First-principles data

crystal & system & method & remark & result \\
\hline
Sc segregated at the Σ3 (111)[1-10] symmetric tilt grain boundary in fcc Cu & A = 0.66 nm² per solute & PBEsol & the same calculation in r2SCAN missed its lab check & segregation energy at the most stable site, relative to a substitutional site in bulk Cu (negative = favorable segregation) 0.05 eV \\
S at the coincidence interface of Cu(001) with TiN(001) & substituting for Cu 1.6 Å from the interface plane, one solute atom per 0.83 nm², matched at 13:9 surface cells, rotated by 33.7°, TiN strained by 1.5% and 1.5% & r2SCAN & not checked against measurements; an idealized interface, with no sites tried inside the TiN & energy of the segregated solute minus that of the solute on a substitutional site in bulk Cu -1.41 eV \\
Al-doped Cu(111)/bcc Ta(110) coincidence interface & 0.78 nm² of interface per solute atom, supercell with 14:10 surface cells, rotation angle 10.2°, in-plane strains in Ta of 3.1% and -2.7% & RPBE & not checked against measurements; an idealized interface, with no sites tried inside the Ta & segregation energy at the most stable site, relative to a substitutional site in bulk Cu (negative = favorable segregation) -0.08 eV \\